- CaLu2H4O2 [#44]: DD-r2SCANH with spin-orbit coupling calculated VBM–CBM gap 4.38 eV
- Cs2Sn2O3 [C2/c]: r2SCAN+rVV10 calculated VBM–CBM gap 1.26 eV
- AgAuBr2 [#5]: r²SCAN calculated VBM–CBM gap 2.10 eV
- Hg3In2Se6 [P31m]: HSE06 calculated VBM–CBM gap 0.84 eV
- Ra2SnO4 [I4/mmm]: HSE06 calculated VBM–CBM gap 3.82 eV
- In4TeSe5 [#6]: HSE06 calculated VBM–CBM gap 1.56 eV
- TlSCN [#57]: DD-r2SCANH with spin-orbit coupling calculated VBM–CBM gap 3.19 eV
- RbHg2AsBr2 [#115]: DD-RSH-CAM with spin-orbit coupling calculated VBM–CBM gap 1.64 eV
- Li5P [#160]: r²SCAN calculated VBM–CBM gap 0.00 eV
- PrCd3 [#225]: r²SCAN (remark: 4f levels left out) calculated VBM–CBM gap 0.00 eV
- Ag2ZnTeI2 [#156]: r²SCAN calculated VBM–CBM gap 1.57 eV
- CsBaIF2 [#107]: HSE06 calculated VBM–CBM gap 5.34 eV
- AcNiSn2 [#63]: r²SCAN calculated VBM–CBM gap 0.00 eV
- SrHF [F-43m]: HSE06 calculated VBM–CBM gap 5.86 eV
- YCrF6 [#148]: r2SCAN+U calculated VBM–CBM gap 4.25 eV
- CaInBr3 [Cmcm]: DD-RSH-CAM with spin-orbit coupling calculated VBM–CBM gap 4.55 eV
- YScAu [#62]: r²SCAN calculated VBM–CBM gap 0.00 eV
- CsRb(N3)2 [#83]: HSE06 calculated VBM–CBM gap 5.45 eV
- CaSnBi2 [#123]: r²SCAN calculated VBM–CBM gap 0.00 eV
- RbBiTi2O6 [#38]: LDA calculated VBM–CBM gap 2.48 eV
- RbSeO2F [#11]: HSE06 calculated VBM–CBM gap 4.96 eV
- La3Th [#129]: r²SCAN calculated VBM–CBM gap 0.00 eV
- KNa(IO3)2 [#4]: DD-r2SCANH with spin-orbit coupling calculated VBM–CBM gap 6.46 eV
- CuSeCN [#186]: r²SCAN calculated VBM–CBM gap 2.16 eV